| Formula | Symmetry | Functional | Calculated largest energy gap near the Fermi level [eV] | Calculated energy gap between occupied and unoccupied states [eV] | expt. |
|---|---|---|---|---|---|
| alpha-V2O5 | Pmmn, no. 59 | LDA+U | 2.156 | 2.156 | band gap 2.1 eV |